DFT results

Formula & Symmetry & Theory & Mixing energy relative to Rb$_{2}$NaAs and Cs$_{2}$NaAs in the P63/mmc structure [meV/atom] \\
\hline
ordered Cs$_{0.5}$Rb$_{1.5}$NaAs & P3m1, trigonal & r²SCAN & 3.524 \\